Task: estimate the vdW-DF2 result for phenol adsorbed on bare Mo(110) (coverage 0.89 per nm², intact).
Answer: shortest bond from adsorbate C to surface Mo 2.36 Å